We ran PBE on Li5PO in F-43m, No. 216 and found that its direction-averaged hole mass m_h (harmonic mean) is 0.307 m_0.
When MgGeO3 (magnesium metagermanate) in R32, No. 155 is calculated with r2SCAN (remark: doubtful), the direction-averaged hole mass m_h (harmonic mean) is 2.540 m_0.
When Li3AgSe2 in Cmme, No. 67 is calculated with PBE (remark: doubtful), the direction-averaged hole mass m_h (harmonic mean) is 2.274 m_0.
We ran PBE+D4 on Cd5S3Se2 in R3m, No. 160 and found that its direction-averaged hole mass m_h (harmonic mean) is 0.272 m_0.
We ran PBE on SnO2 (tin dioxide) in P4_2/nmc, No. 137 (remark: doubtful) and found that its direction-averaged hole mass m_h (harmonic mean) is 1.087 m_0.
When ZnMgO2 in Pm, No. 6 (under biaxial strain of +2% in the (010) plane) is calculated with GLLB-SC, the direction-averaged hole mass m_h (harmonic mean) is 1.076 m_0.
When alpha-Si3N4 in P31c (+1% biaxial strain in the (0001) plane) is calculated with PBEsol (remark: doubtful), the direction-averaged hole mass m_h (harmonic mean) is 1.317 m_0.
We ran r2SCAN+rVV10 on VLiK2S4 in Fddd, No. 70 (under biaxial strain of +2% in the (001) plane) and found that its direction-averaged hole mass m_h (harmonic mean) is 1.825 m_0.
We ran PBEsol on GeSi3O8 in Cmmm, No. 65 and found that its direction-averaged hole mass m_h (harmonic mean) is 1.226 m_0.
We ran PBE on Cs2Al2SO3 in R-3m (-0.75% biaxial strain in the (0001) plane) and found that its direction-averaged hole mass m_h (harmonic mean) is 1.910 m_0, its strain energy is 1.525 meV/atom and its mean in-plane stress (negative in compression) is -1.508 GPa.
We ran LDA on SnTiPb2O6 in P4/mmm, No. 123 and found that its direction-averaged hole mass m_h (harmonic mean) is 0.459 m_0.
We ran optB88-vdW on Ga3PAs2 in P3m1, No. 156 (uniaxially strained by -3% along [1-100], zero transverse strain) and found that its direction-averaged hole mass m_h (harmonic mean) is 0.159 m_0.